indium zinc oxide (amorphous, 1 In per 3 Zn), In atom (bonded to 5 O; to 4 O without the defect; 3.93 Å from the defect) at interstitial H (charge -1; as H on metal; nearest metals Zn at 1.6 Å, Zn at 1.7 Å, Zn at 2.8 Å, Zn at 3.1 Å and Zn at 3.2 Å) / r2SCAN meta-GGA (remark: such values missed their lab check, which had only other elements; a learned potential made the glass; usually not the lowest form at this charge; includes a lasting rearrangement of the glass) / ¹¹⁵In quadrupole coupling C_Q (eQV_zz/h): -216 MHz / η (EFG): 0.08